DFT results

formula & space group & system & lab value & method & remark & result \\
\hline
Zr5In3 & Fmmm & (110) surface, 5.1 Å film & - & r²SCAN+rVV10 & doubtful: it includes the strain energy of another functional's geometry & surface energy γ 1.58 J/m^2 \\
FeIrRuSi & F-43m & - & - & PET-OMat-S (machine-learned potential) & - & E_form -0.33 eV/atom \\
ordered HfSiTe0.75S0.25 & I4mm & - & - & PBEsol & - & density ρ 8.607 g/cm³; average nearest-neighbor distance 2.694 Å; a-axis length 5.075 Å; c lattice constant 18.60 Å; average bond length from S to its 5 closest atoms 2.850 Å; average bond length from Te to its 5 closest atoms 2.998 Å \\
CrCs4Te4 & I-42m & - & - & MACE-MPA-0 (machine-learned potential) & - & E_form -0.81 eV/atom \\
BMo4Si (101) & P4/mcc & 5.5 Å film & - & r²SCAN+SOC & doubtful: it includes the strain energy of another functional's geometry & surface energy γ 2.67 J/m^2 \\
CHf2N & R3m & - & - & r2SCAN & - & a-axis length 3.509 Å; c lattice constant 17.07 Å \\
CdC4N2H4Cl2 & C2/m & Te substituting for Cl, 1 in 4 & - & GW (G0W0 from r²SCAN) & doubtful & theoretical maximum gap around the Fermi energy 2.223 eV \\
O8RuSr4Ti & Cmmm & - & - & SevenNet-l3i5 (machine-learned potential) & - & transverse elastic wave velocity in the polycrystal 3.390 km s⁻¹; θD^el 466.6 K \\
Ta4TiW5 (110) & P4/mmm & 9.0 Å film & - & PBEsol & - & work function φ 4.85 eV \\
magnesium germanium phosphide & I-42d & - & MgGeP2 (sphalerite, F-43m): band gap 2.0 eV & evGW@r²SCAN & - & theoretical maximum gap around the Fermi energy 2.070 eV; theoretical HOMO-LUMO gap 2.070 eV \\
titanium aluminide & P3m1 & neutral Al self-interstitial, 40-atom cell & - & PBEsol & - & N(E) within ~0.4 eV of EF 0.827 states/eV per atom \\
AlPt2 & Fm-3m & Pt-site Cu, 1 in 16 & - & PBEsol & - & N(E) within ~0.4 eV of EF 0.261 states/eV per atom \\